First-principles data

Q: What does PET-OMat-S (machine-learned potential) give for LuFeC2 [#129]?
A: The average volume per atom is 10.9 Å^3/atom.

Task: estimate the HISS result for CaCo2AsP [I4mm].
Answer: average volume per atom 14.8 Å^3/atom